Calculated properties

Compound, Symmetry, Theory, Result
CaFeRhAs2, No. 119, r²SCAN, states at the Fermi level per eV per atom of its element (Ca 3d) 0.30; states at the Fermi level per eV per atom of its element (Fe 3d) 1.48; states at the Fermi level per eV per atom of its element (Rh 4d) 0.80; states at the Fermi level per eV per atom of its element (As 4s) 0.029; states at the Fermi level per eV per atom of its element (As 4p) 0.30
Ca2Mg6Zn3, P-62m, r²SCAN, states at the Fermi level per eV per atom of its element (Ca 3d) 0.77; states at the Fermi level per eV per atom of its element (Zn 3d) 0.005
Rb2UPuS4, P2/m, r2SCAN+rVV10, states at the Fermi level per eV per atom of its element (U 6d) 0.12; states at the Fermi level per eV per atom of its element (U 5f) 0.81; states at the Fermi level per eV per atom of its element (Pu 6d) 0.047; states at the Fermi level per eV per atom of its element (Pu 5f) 1.51; states at the Fermi level per eV per atom of its element (S 3p) 0.026
Mg4TiIn5, P4/mmm, r²SCAN, states at the Fermi level per eV per atom of its element (Ti 3d) 1.12; states at the Fermi level per eV per atom of its element (In 5s) 0.080; states at the Fermi level per eV per atom of its element (In 5p) 0.40
Sr2CaPd4In3, No. 115, r²SCAN, states at the Fermi level per eV per atom of its element (Sr 4d) 0.48; states at the Fermi level per eV per atom of its element (Ca 3d) 0.36; states at the Fermi level per eV per atom of its element (Pd 4d) 0.22; states at the Fermi level per eV per atom of its element (In 5s) 0.079; states at the Fermi level per eV per atom of its element (In 5p) 0.81
MgNi6ZnN2, No. 225, r²SCAN, states at the Fermi level per eV per atom of its element (Ni 3d) 0.64; states at the Fermi level per eV per atom of its element (Zn 3d) 0.004; states at the Fermi level per eV per atom of its element (N 2p) 0.42
Lu3Ni2Ge3, No. 63, r²SCAN, states at the Fermi level per eV per atom of its element (Lu 5d) 0.33; states at the Fermi level per eV per atom of its element (Lu 4f) 0.002; states at the Fermi level per eV per atom of its element (Ni 3d) 0.31; states at the Fermi level per eV per atom of its element (Ge 4s) 0.013; states at the Fermi level per eV per atom of its element (Ge 4p) 0.17
Y2Rh6Si, Fm-3m, r²SCAN, states at the Fermi level per eV per atom of its element (Y 4d) 0.25; states at the Fermi level per eV per atom of its element (Rh 4d) 0.99; states at the Fermi level per eV per atom of its element (Si 3p) 0.16
CaTa2Rh3, No. 123, r²SCAN, states at the Fermi level per eV per atom of its element (Ca 3d) 0.31; states at the Fermi level per eV per atom of its element (Ta 5d) 1.22; states at the Fermi level per eV per atom of its element (Rh 4d) 0.64
MnPdCuAu, No. 119, r²SCAN, states at the Fermi level per eV per atom of its element (Mn 3d) 0.16; states at the Fermi level per eV per atom of its element (Pd 4d) 0.10; states at the Fermi level per eV per atom of its element (Cu 3d) 0.070; states at the Fermi level per eV per atom of its element (Au 5d) 0.040
SrPd8Zn4, I4/mmm, r²SCAN, states at the Fermi level per eV per atom of its element (Sr 4d) 0.30; states at the Fermi level per eV per atom of its element (Pd 4d) 0.24; states at the Fermi level per eV per atom of its element (Zn 3d) 0.007
La3RuAg2, No. 71, r²SCAN, states at the Fermi level per eV per atom of its element (La 5d) 0.87; states at the Fermi level per eV per atom of its element (La 4f) 0.076; states at the Fermi level per eV per atom of its element (Ru 4d) 0.23; states at the Fermi level per eV per atom of its element (Ag 4d) 0.027
LuPa2O6, No. 71, r²SCAN, states at the Fermi level per eV per atom of its element (Lu 5d) 0.049; states at the Fermi level per eV per atom of its element (Lu 4f) 0.001; states at the Fermi level per eV per atom of its element (Pa 6d) 0.062; states at the Fermi level per eV per atom of its element (Pa 5f) 1.35; states at the Fermi level per eV per atom of its element (O 2p) 0.017
V2Pd13, No. 2, r²SCAN, states at the Fermi level per eV per atom of its element (V 3d) 1.52; states at the Fermi level per eV per atom of its element (Pd 4d) 0.67
MnAu12Zn3, No. 187, r²SCAN, states at the Fermi level per eV per atom of its element (Mn 3d) 0.24; states at the Fermi level per eV per atom of its element (Au 5d) 0.081; states at the Fermi level per eV per atom of its element (Zn 3d) 0.003
CaRhGa2, No. 62, r²SCAN, states at the Fermi level per eV per atom of its element (Ca 3d) 0.21; states at the Fermi level per eV per atom of its element (Rh 4d) 0.37; states at the Fermi level per eV per atom of its element (Ga 4s) 0.021; states at the Fermi level per eV per atom of its element (Ga 4p) 0.27
CaLa3Rh2Si6, No. 191, r²SCAN, states at the Fermi level per eV per atom of its element (Ca 3d) 0.23; states at the Fermi level per eV per atom of its element (La 5d) 0.39; states at the Fermi level per eV per atom of its element (La 4f) 0.051; states at the Fermi level per eV per atom of its element (Rh 4d) 0.39; states at the Fermi level per eV per atom of its element (Si 3p) 0.22
Zr6Rh5Pt, Immm, r²SCAN, states at the Fermi level per eV per atom of its element (Zr 4d) 0.87; states at the Fermi level per eV per atom of its element (Rh 4d) 0.53; states at the Fermi level per eV per atom of its element (Pt 5d) 0.29
TiNi2Zn, No. 225, r²SCAN, states at the Fermi level per eV per atom of its element (Ti 3d) 0.91; states at the Fermi level per eV per atom of its element (Ni 3d) 0.61; states at the Fermi level per eV per atom of its element (Zn 3d) 0.009
Hf6ZnSn2, No. 189, r²SCAN, states at the Fermi level per eV per atom of its element (Hf 5d) 0.92; states at the Fermi level per eV per atom of its element (Zn 3d) 0.054; states at the Fermi level per eV per atom of its element (Sn 5s) 0.014; states at the Fermi level per eV per atom of its element (Sn 5p) 0.12
SrAgZn, No. 44, r²SCAN, states at the Fermi level per eV per atom of its element (Sr 4d) 0.71; states at the Fermi level per eV per atom of its element (Ag 4d) 0.032; states at the Fermi level per eV per atom of its element (Zn 3d) 0.004
Ba2Pd4Ga3Ge, P-4m2, r²SCAN, states at the Fermi level per eV per atom of its element (Ba 5d) 0.53; states at the Fermi level per eV per atom of its element (Pd 4d) 0.25; states at the Fermi level per eV per atom of its element (Ga 4s) 0.076; states at the Fermi level per eV per atom of its element (Ga 4p) 0.61; states at the Fermi level per eV per atom of its element (Ge 4s) 0.031; states at the Fermi level per eV per atom of its element (Ge 4p) 0.77
Sr3Pt2Sn3, Cmcm, r²SCAN, states at the Fermi level per eV per atom of its element (Sr 4d) 0.49; states at the Fermi level per eV per atom of its element (Pt 5d) 0.35; states at the Fermi level per eV per atom of its element (Sn 5s) 0.043; states at the Fermi level per eV per atom of its element (Sn 5p) 0.73
Ta2VRu, No. 123, r²SCAN, states at the Fermi level per eV per atom of its element (Ta 5d) 0.27; states at the Fermi level per eV per atom of its element (V 3d) 0.89; states at the Fermi level per eV per atom of its element (Ru 4d) 0.21
BaZn2, No. 15, r²SCAN, states at the Fermi level per eV per atom of its element (Ba 5d) 0.88; states at the Fermi level per eV per atom of its element (Zn 3d) 0.005
La2Cu3Ag, Fmmm, r²SCAN, states at the Fermi level per eV per atom of its element (La 5d) 0.98; states at the Fermi level per eV per atom of its element (La 4f) 0.12; states at the Fermi level per eV per atom of its element (Cu 3d) 0.063; states at the Fermi level per eV per atom of its element (Ag 4d) 0.037
Sc2ZrS, No. 160, r²SCAN, states at the Fermi level per eV per atom of its element (Sc 3d) 0.79; states at the Fermi level per eV per atom of its element (Zr 4d) 1.12; states at the Fermi level per eV per atom of its element (S 3p) 0.093
V4FeRu3, No. 47, r²SCAN, states at the Fermi level per eV per atom of its element (V 3d) 1.35; states at the Fermi level per eV per atom of its element (Fe 3d) 0.43; states at the Fermi level per eV per atom of its element (Ru 4d) 0.50
Ba2GaBiP, No. 11, r2SCAN+rVV10, states at the Fermi level per eV per atom of its element (Ba 5d) 0.44; states at the Fermi level per eV per atom of its element (Ga 4s) 0.11; states at the Fermi level per eV per atom of its element (Ga 4p) 0.46; states at the Fermi level per eV per atom of its element (Bi 6s) 0.042; states at the Fermi level per eV per atom of its element (Bi 6p) 0.32; states at the Fermi level per eV per atom of its element (P 3p) 0.17
Ti2C, Fd-3m, r²SCAN, states at the Fermi level per eV per atom of its element (Ti 3d) 0.48; states at the Fermi level per eV per atom of its element (C 2p) 0.071
ZrNbBi, No. 139, r²SCAN, states at the Fermi level per eV per atom of its element (Zr 4d) 0.77; states at the Fermi level per eV per atom of its element (Nb 4d) 0.60; states at the Fermi level per eV per atom of its element (Bi 6s) 0.010; states at the Fermi level per eV per atom of its element (Bi 6p) 0.10
ZrRhIrGa, No. 119, r²SCAN, states at the Fermi level per eV per atom of its element (Zr 4d) 0.24; states at the Fermi level per eV per atom of its element (Rh 4d) 0.22; states at the Fermi level per eV per atom of its element (Ir 5d) 0.17; states at the Fermi level per eV per atom of its element (Ga 4s) 0.020; states at the Fermi level per eV per atom of its element (Ga 4p) 0.18